Computed values

compound; space group; case; measured; method; remark; result
LaAs3O8; Cm; -; -; LDA; -; computed band gap Eg 1.70 eV
Al2TaNbN4O2; P1; -; -; HSE06@PBE; -; computed lowest direct band-gap energy E_dir 4.382 eV
Mg2CdZnO4; Pm; -; -; GW (G0W0 from PBE); -; computed lowest direct band-gap energy E_dir 2.410 eV
AgNi; R-3m; -; -; PBE; -; "average band velocity magnitude at EF 3.231 10⁵ m/s; largest single-site spin moment (m_max) 0.260 μB"
CaO6Sc2Zr; R3; -; -; SevenNet-l3i5 (machine-learned potential); -; E_f -3.37 eV/atom
HfO6SnSr2; P4/mmm; on the lattice of Sr2TiSnO6; -; PBEsol; -; "mean NN distance 2.147 Å; average of the 6 shortest interatomic distances from the Hf site 1.998 Å"
GeSe; -; two-dimensional crystal, -1.5% biaxial strain in its plane; -; LDA; -; ionization energy 4.14 eV
CoNi3Si4; Pm; at 8 GPa; -; PET-OMat-S (machine-learned potential); -; volume 11.5 A^3/atom
Ga2Ge2Te5; P-3m1; -; -; rVV10; -; volume 28.5 A^3/atom
LiNbO3; Pnma; -; LiNbO3 (R3c): formation enthalpy -1338 kJ/mol, or -2.774 eV/atom; PBE; -; E_f -2.53 eV/atom
GaInN2; P3m1; -1% uniaxial strain along [11-20]; -; PBE+D3; -; volume 13.9 A^3/atom
GeMgP2; I-42d; -; -; GLLB-SC; -; directional harmonic mean hole mass ⟨1/mh*⟩⁻¹ 0.322 m0
Ag; Fm-3m; -; -; RPBE; -; "density of states within about 0.2 eV of the Fermi energy 0.271 states/eV per atom; average band velocity magnitude at EF 14.12 10⁵ m/s"
NiPt3Si4; Pmc21; -; -; PBEsol; -; density of states within about 0.4 eV of the Fermi energy 0.278 states/eV per atom
HV2; I41/amd; -2% biaxial strain in the (001) plane; -; LAK; -; density of states within about 0.4 eV of the Fermi energy 0.640 states/eV per atom
S4Se2Sn3; -; two-dimensional crystal; -; PBE; doubtful; EA 5.02 eV
N2OSiTi; Cc; -; -; MACE-MPA-0 (machine-learned potential); -; volume 14.4 A^3/atom
CNb2S2; -; two-dimensional crystal; -; LDA; -; E_vac − EF 5.73 eV
AlGa3P4; P3m1; -; -; LDA; -; computed band gap Eg 1.31 eV
B8N7P; Pm; +0.8% uniaxial strain along [010]; -; PET-MAD-S 1.6 (machine-learned potential); -; volume 6.6 A^3/atom
AlAs2Ga2P; I-4m2; -; -; PBEsol; doubtful; static k value 13.4
PdPb4; Ccce; +1% uniaxial strain along [010]; -; MACE-MPA-0 (machine-learned potential); -; volume 28.7 A^3/atom
S2SnZn; Pm; -4.5% biaxial strain in the (010) plane; -; rev-vdW-DF2; doubtful; unit-cell parameter a 4.147 Å
Al2AsN; P3m1; -; -; PBEsol; -; density of states within about 0.2 eV of the Fermi energy 0.113 states/eV per atom